second intermediate in the aqueous cleavage of the Si-O bond of SiF3-OPO(OH)2 (a cluster model of phosphosilicate glass) by HF, 3 further explicit waters, etchant at 1 mol/L, associative path; at this point: adduct; B3LYP-D4/C-PCM; length of the Si–O bond to the leaving group 1.799 Å
strontium interstitial in amorphous SiO2, averaged over the lowest-energy site in each cell; PBEsol on r2SCAN geometries (remark: not checked against measurements; a learned potential made the glass); (2+/0) defect level above the top of the valence band 3.65 eV